First-principles data

| Crystal | Space group | Case | Method | Remark | Result |
|---|---|---|---|---|---|
| ZrN (zirconium nitride) | Fm-3m | fluorine trapped by the zirconium vacancy, F coordination: 3 Zr + 4 N | r²SCAN | - | F LVM energy (lowest of 3 modes, fixed host) 40 meV; second-lowest of the three local vibrational mode energies of F (host atoms fixed) 58 meV; highest vibrational mode energy ħω of F (host atoms fixed) 58 meV |
| a-SiO2 surface, OH coverage 4.1 nm⁻² | - | reaction O-Si(SiCl3)Cl2* + H2O → O-Si(SiCl3)Cl(OH)* + HCl (co-reactant's ligand exchange; following O-H* + Si2Cl6 → O-Si(SiCl3)Cl2* + HCl; the grafted Si is bonded to one O of the surface; SiCl3 = trichlorosilyl), periodic surface cell, 1.45 nm² | transition-state theory on rev-vdW-DF2//r2SCAN+rVV10 | r2SCAN+rVV10 missed its lab check on barriers; a higher saddle may lie on the way; one patch of a glass that a learned potential made | log10[k(300 °C)/s⁻¹], starting from the adsorbed state 6.6; log10[k(400 °C)/s⁻¹], starting from the adsorbed state 7.3 |
| clean RuAl(110) surface | - | N atom (bonded to 2 C and Zr; N-C 1.45 Å, N-Zr 2.12 Å) of intact adsorbed Zr(NMe2)4, adsorbate coverage of 1.00 per nm² | RPBE ΔSCF on r2SCAN+rVV10 geometries | not checked against measurements; the hole is probably overscreened in this small cell; a charge-transfer final state, so the main line may lie higher | N 1s binding energy shift relative to N bonded to 2 C and Zr in gas-phase Zr(NMe2)4, with the work function of the adsorbate-free surface added -0.49 eV |
| In-Ga-Zn oxide (amorphous, 1:3:6 metal atomic ratio) | - | Zn atom (bonded to 4 O; 3.58 Å from the defect) at interstitial H (charge -1; as H on metal; nearest metals Zn at 1.7 Å, In at 1.8 Å, In at 2.7 Å, Zn at 3.3 Å and In at 3.4 Å) | HSE06 on r2SCAN geometries | such values missed their lab check; a learned potential made the glass; usually not the lowest form at this charge | ⁶⁷Zn NQCC (C_Q) -27.2 MHz |